First-principles data

HSE run on Na₃CeU₂N₆ (C2/m) finished: largest absolute integrated magnetization in any U atomic sphere = 0.90 μB
HSE run on CrPO4 (P-1) finished: largest absolute integrated magnetization in any Cr atomic sphere = 2.42 μB [measured: CrPO4 (β, CrVO4 type, Cmcm): ordered moment = 2.5 μB (for Cr, neutron diffraction)]
HSE run on CsRbRhF₆ (P3m1) finished: largest absolute integrated magnetization in any Rh atomic sphere = 0.63 μB
HSE run on CsPbVI₆ (P1) finished: largest absolute integrated magnetization in any V atomic sphere = 1.97 μB
HSE run on Mn₃Fe(PO₄)₆ (R3) finished: largest absolute integrated magnetization in any Fe atomic sphere = 3.57 μB, largest absolute integrated magnetization in any Mn atomic sphere = 2.63 μB, largest absolute integrated magnetization in any O atomic sphere = 0.15 μB
HSE run on ZnFe4F12 (C2/m) finished: largest absolute integrated magnetization in any Fe atomic sphere = 4.09 μB
HSE run on NiPdV₂O₈ (P-3m1) finished: largest absolute integrated magnetization in any Ni atomic sphere = 1.72 μB
HSE run on K₃VF₆ (C2/m) finished: largest absolute integrated magnetization in any V atomic sphere = 1.55 μB
HSE run on Na₃Ca₂PdO₆ (C2/m) finished: largest absolute integrated magnetization in any Pd atomic sphere = 0.40 μB, largest absolute integrated magnetization in any O atomic sphere = 0.17 μB
HSE run on BaCuO₂ (P3₁21) finished: largest absolute integrated magnetization in any Cu atomic sphere = 0.68 μB, largest absolute integrated magnetization in any O atomic sphere = 0.13 μB
HSE run on SrCa₇Mn₅Ti₃O₂₄ (Cm) finished: largest absolute integrated magnetization in any Mn atomic sphere = 2.60 μB
HSE run on Ge₂MoO₆ (C2/c) finished: largest absolute integrated magnetization in any Mo atomic sphere = 1.05 μB